First-principles data

When HfHgCu4 [F-43m] is calculated with MACE-MPA-0 (machine-learned potential), the atomic volume is 14.4 A^3/atom.
We ran r²SCAN on Hf4RhAu [P4/mmm] and found that its electrical resistivity at 300 K is 24.5 uOhm cm.